First-principles data

## hydroxylated wurtzite ZnO(0001) (5.6 bridging OH/nm²), surface Zn atom (bonded to 3 O, and to N of the adsorbate; 1.2 Å below the adsorbate-free surface's top heavy atom) beside the adsorbed product of the step O-SnMe(NMe2)2* + H2O → O-SnMe(NMe2)(OH)* + HNMe2 (earlier: SnMe(NMe2)3 binds at O-H and loses NMe2 as HNMe2), adsorbed at a surface density of 0.92 × 10¹⁴ per cm²
PBEsol ΔSCF on r²SCAN+rVV10 geometries results
remark: its lab check passed, but had no case like this; the slab has an unscreened polarization field; the slab's own field lowers the top's lines by roughly 0.2 eV against the substrate's; its calibration, in a metal, may not carry over; the product may have lower forms
EB(Zn 2p3/2) (adsorbate-free surface E_vac = 0, calibrated to one experimental line): 1024.28 eV